DFT results

Calculations on monoclinic TlBiP2Se6 (P21) with r2SCAN yield an enthalpy of formation of -0.31 eV/atom.
With r2SCAN, we obtain for rhombohedral magnesium rhodium iridium oxide (Mg2RhIrO6) (R3) an enthalpy of formation of -1.69 eV/atom.
With HSE06, we obtain for tetragonal LaYBeSiO6 (P4/nmm) an enthalpy of formation of -3.12 eV/atom.
Calculations on orthorhombic Hg3GeTe5 (C2221) with r2SCAN+rVV10 yield an enthalpy of formation of -0.11 eV/atom.
Calculations on trigonal TiSi2N4 (P-3m1) with HSE06 yield an enthalpy of formation of -1.23 eV/atom.
Calculations on cubic indium tin oxide (In3SnO6) (Ia-3) with r2SCAN+rVV10 yield an enthalpy of formation of -1.79 eV/atom.
With r2SCAN, we obtain for CsY2Ag3Te5 (Cmcm) an enthalpy of formation of -1.06 eV/atom.
With PBEsol, we obtain for HfO2 (P42/nmc) an enthalpy of formation of -3.52 eV/atom. When HfO2 (phase not stated) is measured, the formation enthalpy is -1145 kJ/mol (298 K).
Calculations on monoclinic Y4Bi3O6F9 (Pc) (NM calculation) with r2SCAN yield an enthalpy of formation of -3.32 eV/atom.
Calculations on Ge3Te2Se (P-3m1) with r2SCAN+rVV10 yield an enthalpy of formation of -0.06 eV/atom.
With r2SCAN, we obtain for Co5Te8 (P-3m1) an enthalpy of formation of -0.14 eV/atom.
Calculations on tetragonal hafnium molybdenum telluride (Hf2MoTe2) (I4/mmm) with r2SCAN+rVV10 yield an enthalpy of formation of -0.63 eV/atom.